We ran GGA-PBEsol on Fr₂NbSeBr₅ in I4mm and found that its formation energy from the elements is -1.39 eV per atom.

We ran GGA-PBEsol on the cadmium mercury zinc sulfide CdHg₂Zn₂S₅ in R3m and found that its formation energy from the elements is -0.51 eV per atom.

We ran r²SCAN on In4Al3Sb3As4 in R3m and found that its formation energy from the elements is -0.34 eV per atom.

When the barium magnesium telluride BaMg₃Te₄ in P4/mmm is calculated with MACE-MPA-0 (machine-learned potential), the formation energy from the elements is -0.94 eV per atom.